First-principles data

non-crystalline InGaZnO<sub>4</sub> formed by cooling at 270 kelvin per picosecond, Zn atom (bonded to 4 O; 3.01 Å from the defect) at interstitial H (charge -1; as a hydroxyl; nearest metals Zn at 2.4 Å, Zn at 2.4 Å, In at 2.5 Å, Ga at 2.6 Å and In at 2.6 Å)
functional: r²SCAN
remark: not checked against measurements; a learned potential made the glass; metals trap two of the electrons, and in HSE06 such forms are almost never as stable as charge +1; without the cell's charged background, about 0.2 eV higher per unit of positive charge; with the core hole its sign may differ
initial-state Zn 1s binding-energy shift (relative to its element's mean in the defect-free film): 0.01 eV
initial-state Zn 1s binding-energy shift (relative to the same atom without the defect): -0.07 eV